Simulation summary

Compound; Space group; Functional; Work function φ [eV]
rhombohedral Al5Ni2Co2Mn (0001) surface; No. 166; r2SCAN; 3.83